Calculated properties

| compound | case | functional | remark | mean Br-Al ICOHP (added Br bonded to 1 Al) [eV] | mean Br-Al bond order ICOBI (added Br bonded to 1 Al) |
|---|---|---|---|---|---|
| initially bare (0001) surface of α-Al2O3 after O → 2 Br exchange at 5.1 O sites per nm² | surface unit cell of 1.37 nm² | r2SCAN+rVV10 | a rebuilt layer, which a real surface needn't reach; from a provisional projection | -6.67 | 0.90 |